At the r2SCAN level, the Mn$_{5}$Al (013) surface [P2/m, no. 10] shows an E$_{surf}$ of 1.61 J/m2. At the r2SCAN level, the (001) surface of Fe6Ga2Al [C2/m] shows an E$_{surf}$ of 1.71 J/m2.